{"formula": "PbCl2-type ThS2", "sg": "Pnma", "xc": "GGA-PBE", "E_form [eV per atom]": -2.00, "experimental value": "formation enthalpy -626.3 kJ/mol (298 K)"}
{"formula": "La4InSbS9", "sg": "P41212", "xc": "RPBE", "E_form [eV per atom]": -1.56}
{"formula": "CuSO₄·5H₂O", "sg": "P-1, no. 2", "xc": "vdW-DF-cx", "E_form [eV per atom]": -1.05, "experimental value": "formation enthalpy -545.34 kcal/mol for CuSO4(H2O)5, or -1.1261 eV/atom"}
{"formula": "CsCl-type CoAl", "xc": "revPBE+D3", "E_form [eV per atom]": -0.68, "experimental value": "formation enthalpy -110.5 kJ/mol (cubic, 298 K)"}
{"formula": "YSi2", "sg": "P6/mmm", "xc": "r²SCAN", "E_form [eV per atom]": -0.55}
{"formula": "rock salt SrSe", "xc": "GGA-PBEsol", "E_form [eV per atom]": -2.08, "experimental value": "formation enthalpy -95 kcal/mol, or -2.06 eV/atom (NaCl type, 298 K)"}
{"formula": "Ni1 Si3 Y1", "sg": "Cmmm, no. 65", "xc": "optB86b-vdW", "E_form [eV per atom]": -0.72}
{"formula": "Al2W3O12", "sg": "Pbcn", "xc": "RPBE", "E_form [eV per atom]": -2.33}
{"formula": "Ba3Sr2Ti5O15", "sg": "C2/m", "xc": "revPBE+D3", "E_form [eV per atom]": -3.11}
{"formula": "Cu1 Hg1 O6 Se2", "sg": "P2₁/c, no. 14", "xc": "r2SCANh", "E_form [eV per atom]": -0.76}
{"formula": "thiospinel FeCr₂S₄", "xc": "HSEsol", "E_form [eV per atom]": -1.03, "experimental value": "formation enthalpy -566.8 kJ/mol (daubreelite, 298.15 K)"}
{"formula": "Cu2 O5 S2 Sc2 Sr3", "sg": "I4/mmm, no. 139", "xc": "HSE06+D3", "E_form [eV per atom]": -2.67}